DFT results

Formula; Case; Theory; Remark; Electron affinity [eV]
InGa2TeSe2; 2D form, +3% uniaxial strain in its plane, at right angles to a shortest lattice vector, other dimensions held; r²SCAN; doubtful; 4.1
zirconium triselenide; 2D form, +4.8% biaxial strain in its plane; GGA-PBEsol; -; 4.7
Sn2SeTe; 2D form, +1.2% biaxial strain in its plane; r²SCAN; -; 3.5
USbAsO6; 2D form, +3% biaxial strain in its plane; vdW-DF-cx; doubtful; 4.5
PbFI; 2D form; HSE03; -; 4.1
CoCrS2Br2; 2D form, +2% uniaxial strain along a shortest lattice vector; DFT-LDA; -; 5.7
In3Ga3Se4Te2; sheet; GGA-PBEsol; doubtful; 4.2
stannic sulfide; 2D form; DFT-LDA; -; 5.4
HfSn2S6; sheet, +4.8% biaxial strain in its plane; DFT-LDA; -; 6.1
plumbous iodide; 2D form; HSE06@PBE; -; 3.7
Mo2S2SeTe; 2D form, +1.6% biaxial strain in its plane; r²SCAN; doubtful; 4.6
cadmium diiodide; 2D form; r2SCAN+D3(BJ); -; 3.7
GST-124; 2D form, -1% uniaxial strain along a shortest lattice vector; r²SCAN; doubtful; 4.6
SnInBiTe4; sheet; TASK; doubtful; 4.6
zirconium disulphide; 2D form; DFT-LDA; -; 5.5
Ga4TeSeS2; 2D form, +1.5% uniaxial strain along a shortest lattice vector; HSE06+D3(BJ); doubtful; 3.7
NbSe2Cl2; sheet, +1% uniaxial strain in its plane, at right angles to a shortest lattice vector; DFT-LDA; -; 4.4
Ge2Bi2Se5; 2D form; r²SCAN; -; 4.8
gold monofluoride; 2D form, on the lattice of TlF; GGA-PBEsol; -; 6.2
Sb4SSeTe4; 2D form, +2% uniaxial strain along a shortest lattice vector; r²SCAN; doubtful; 4.2
AmOI; sheet; PBEsol+U; -; 4.6
GeSbGaTe4; 2D form; r2SCAN+rVV10; doubtful; 4.6
cadmium dichloride; 2D form; r²SCAN; -; 3.7
americium(III) oxybromide; 2D form, +1.5% biaxial strain in its plane; LDA+U+SOC; -; 4.4
Zr4Se3Te5; 2D form; r²SCAN; -; 4.9
bismuth(III) oxyiodide; 2D form, +1.5% biaxial strain in its plane; HSE06@PBE; -; 4.8
In2TeSe; 2D form; vdW-DF-cx; doubtful; 4.4
Sn4Se3Te; 2D form; HSE; -; 3.2
platinic oxide; 2D form; GGA-PBEsol; doubtful; 5.2
Ge2S3Se; 2D form, on the lattice of Sn2S3Se; r2SCAN-L; -; 5.9
Al2Si2P3Br3; 2D form; r²SCAN; doubtful; 3.5
SnSeTe; 2D form, +3% biaxial strain in its plane; HSE; -; 5.5